hexagonal BaPd5 in P6/mmm (r2SCAN structure) was studied in r2SCAN+SOC, where its average Fermi velocity equals 3.94 ×10⁵ m/s.
Li4RhH4 in I4/m (r2SCAN structure) was studied in r2SCAN+SOC, where its average Fermi velocity equals 6.71 ×10⁵ m/s.
Within r²SCAN, hexagonal LaGa2 in P6/mmm (r2SCAN structure) (remark: the lattice has imaginary phonons at 295 K in one or more functionals) is found to have an average Fermi velocity of 5.63 ×10⁵ m/s.
Within r²SCAN, rhombohedral Cu9S5 (r2SCAN structure) is found to have an average Fermi velocity of 3.00 ×10⁵ m/s.